DFT results

Within r2SCAN on HSE06 geometries, a substitutional Cu impurity at the Sn site in rutile tin(IV) oxide in P42/mnm, No. 136 (charge 0, spin 3/2, about C2v symmetry, nucleus: O with 1 Cu at 2.01 Å and 2 Sn at 2.05 Å, 2.01 Å from the atom with the most spin, mean of 4 alike) (remark: the ground state is unsure) is found to have a ¹⁷O quadrupole coupling constant of 6.38 MHz and a ∫(ρ↑ − ρ↓) dV over the atom's Voronoi cell of 0.194 electrons.

A substitutional Sn impurity at the Hf site complexed with a substitutional W impurity at the Hf site in monoclinic hafnium(IV) oxide (charge 0, spin 1, about C1 symmetry, nucleus: O with 1 W at 2.02 Å and 2 Hf at 2.06 to 2.15 Å, 2.02 Å from the atom with the most spin) was studied in r2SCAN on HSE06 geometries, where its ¹⁷O quadrupole coupling constant equals -2.18 MHz and its ∫(ρ↑ − ρ↓) dV over the atom's Voronoi cell equals 0.058 electrons.

Mn on Hf's site in HfZrO4 in Pc (polar orthorhombic phase, Hf and Zr in alternate (001) planes, charge -2, spin 5/2, about C1 symmetry, nucleus: O with 2 Zr at 1.97 to 2.07 Å and 1 Mn at 2.21 Å, 2.21 Å from the atom with the most spin, mean of 2 alike) was studied in DD-PBE0 on HSE06 geometries (remark: the sign means little, as η is near 1), where its ¹⁷O quadrupole coupling constant equals 1.15 MHz.

Within r2SCAN on HSE06 geometries, a substitutional Li impurity at the Ga site complexed with interstitial Li in beta-gallium sesquioxide in C2/m, No. 12 (charge 0, spin 1/2, on the Ga site with 4 O at a mean 1.84 Å, about C1 symmetry, nucleus: O with 3 Ga at 1.85 to 1.99 Å, 2.5 Å from the atom with the most spin) (remark: a lower, rearranged state exists) is found to have a ¹⁷O quadrupole coupling constant of 2.63 MHz and a ∫(ρ↑ − ρ↓) dV over the atom's Voronoi cell of 0.168 electrons.